O_i in a-InGaZnO4 (quench rate 270 K/ps)
functional: r2SCAN
remark: a learned potential made the glass; not checked against measurements, and a related check on crystals missed
standard deviation over sites of the transition level (0/-2): 0.13 eV
standard deviation over sites of the transition level above valence band (0/-2): 0.17 eV

Ga-Zn-O in the amorphous phase (Ga:Zn at. ratio 1:1), O atom (bonded to 2 Ga and 1 Zn; to 2 Ga and 2 Zn without the defect; 3.83 Å from the defect) at interstitial H (charge +1; as a hydroxyl; nearest metals Ga at 2.4 Å, Ga at 2.4 Å, Ga at 2.9 Å, Ga at 3.1 Å and Ga at 3.7 Å)
functional: r2SCAN
remark: such values missed their lab check; a learned potential made the glass
quadrupole coupling C_Q of ¹⁷O: 3.76 MHz
field-gradient asymmetry η: 0.78

bare Cu(111) slab, Cl atom (in Cl2Mo; bonded to Mo, and to Cu of the surface; one of 2 alike) of the adsorbed product of the step MoCl3* → MoCl2* + Cl* (earlier: MoCl5 dissociates at its bond to Cl, then the fragment gives Cl to the face), adsorbed at an areal density of 1.14/nm²
functional: r2SCAN ΔSCF on r2SCAN+rVV10 geometries
remark: its lab check passed, but had no case like this; the product may have lower forms
core-level Cl 2p3/2 binding energy (from the Fermi level, calibrated to one measured line): 198.28 eV

a-SiO2 with OH coverage of 4.1 nm⁻², C atom (in C16H41HfN4; bonded to 3 H and C; C-C 1.53 Å; one of 7 alike) of reacted Hf(NEt2)4 (turned into C16H41HfN4 (with H from the slab, on O)), adsorbed at an areal density of 0.34/nm²
functional: r2SCAN ΔSCF on r2SCAN+rVV10 geometries
remark: not checked against measurements; one small patch, and a learned potential made the glass; the surface is metastable, as it has a lower form; other products may be lower
core-level C 1s binding-energy shift (relative to C bonded to 3 H and C in gaseous Hf(NEt2)4): 0.26 eV
initial-state part of the C 1s shift (relative to C bonded to 3 H and C in gaseous Hf(NEt2)4): 0.66 eV
final-state (screening) part of the C 1s shift (relative to C bonded to 3 H and C in gaseous Hf(NEt2)4): -0.40 eV